Simulation summary

At the r2SCAN with HSE06 band edges level, Zr5Ge3 on AlGaN2(000-1) (remark: this method failed its lab check) shows an electron barrier of 2.02 eV and a hole barrier of 2.17 eV.